Calculated properties

Ag₂IPPb [P3m1]; rev-vdW-DF2; θD from elastic constants: 163.8 K
Ge₂MgO₆Zn [R3]; r²SCAN+rVV10; θD from elastic constants: 625.6 K
wurtzite GaN [P63mc]; AM05; θD from elastic constants: 616.9 K [observed: Debye temperature = 600 K (wurtzite)]
Al₂LaO₆Y [Imm2]; DFT-PBE; θD from elastic constants: 625.0 K
rock-salt InN [Fm-3m]; GFN1-xTB (tight binding); θD from elastic constants: 422.4 K [observed: InN (wurtzite, P63mc): Debye temperature = 660 K (calorimetric, calorimetry)]
IK₃S [R3]; PBE+D3(BJ); θD from elastic constants: 150.9 K
BaTe₃Zr [Pnma]; DFT-r2SCAN; θD from elastic constants: 184.9 K
fcc Ni; DFT-PBEsol; θD from elastic constants: 523.5 K [observed: Debye temperature = 440 K (calorimetric, fit at T near theta/2)]
Ni3Zn [Pm-3m]; DFT-PBEsol; θD from elastic constants: 431.8 K
Mg₆S₂Se₃Te [P3m1]; DFT (LDA); θD from elastic constants: 248.6 K
Mg₃O₄Zn [P4/mmm]; rigid-ion Morse (force field); θD from elastic constants: 753.9 K
AsGaIn₂Sb₂ [Imm2]; DFT (LDA) (remark: doubtful); θD from elastic constants: 226.6 K
Cd₂MgTe₃ [I-4m2]; DFT-PBEsol; θD from elastic constants: 165.2 K
AlAs₄Ga₄P [Cm]; GFN1-xTB (tight binding); θD from elastic constants: 298.0 K
K₂NbO₆Ta [P4/mmm]; MACE-MPA-0 (machine-learned potential); θD from elastic constants: 609.0 K
C₈Si₇Sn [Cm]; MACE-MPA-0+D3(BJ) (machine-learned potential); θD from elastic constants: 898.4 K